First-principles data

DFT-r2SCAN predicts that Ga5Au2SnSb (Imm2) has an enthalpy of formation of -0.04 eV per atom.

DFT-HSE06 predicts that Co2SbPO6 (Cmcm) (remark: not the ground state; doubtful: it includes the strain energy of another functional's geometry) has an enthalpy of formation of -1.89 eV per atom.